First-principles data

r²SCAN gives the (110) surface of Y5CuTe4 (space group I4/m) (6.7 Å film) an electron work function of 3.45 eV.
r²SCAN+rVV10 gives a tetragonal LaCo2P2(100) slab (space group P4/nmm) (8.0 Å slab) (remark: doubtful: it includes the strain energy of another functional's geometry) a surface energy γ of 1.57 J/m^2.
SOGGA gives tetragonal Ru2Co2CuAl5 (space group P4/mmm) a DOS near EF (about ±0.4 eV) of 0.475 states/eV per atom.
LDA predicts that a (010) slab of MoPt5 (ca. 12 Å thick) has a DOS near EF (about ±0.2 eV) of 1.261 states/eV per atom.
PBEsol+DMFT gives Ti4VN4 (space group I4/m) a maximum long-time d-shell magnetic moment in the paramagnetic phase of 0.601 Bohr magnetons and a largest instantaneous d-electron local moment of 1.933 Bohr magnetons.
HSE06 gives the (100) surface of AgCu2Al4 (space group I4mm) (4.1 Å film) a calculated band-gap energy of 0.00 eV.
GGA-PBEsol predicts that a tetragonal Au5Zn4Ge(110) slab (space group P4/mmm) (6.8 Å slab) has a DOS near EF (about ±0.2 eV) of 0.383 states/eV per atom.
r²SCAN+rVV10 gives Si substituting for Sn in stannite Cu2HgSnSe4 (space group I-42m) (1 in 5) a calculated occupied-unoccupied gap of 0.000 eV.